{"formula": "clean Ru(0001) versus hydroxylated monoclinic ZrO2(-111) with bridging OH at 4.5 per nm²", "case": "initial uptake of tricarbonyl(trimethylenemethane)ruthenium after the inhibitor aniline (100 Pa; a layer with a one-molecule gap in each cell wherever it stays), 10 Pa precursor partial pressure", "xc": "transition-state theory on r²SCAN+rVV10 (no better than guessing on published processes)", "remark": "this method missed its lab check on sticking probabilities; first steps on ideal surfaces, not a film's selectivity; the limits are for a further step that takes 1 s or no time; this approach missed its lab check on selectivity; uptake on Ru(0001) may be too high", "lower bound on log10 of the ratio of uptake rates, Ru(0001) to ZrO2, at 150 °C": 6.5, "upper limit of the common logarithm of the uptake rate on Ru(0001) divided by that on ZrO2, 150 °C": 15.3}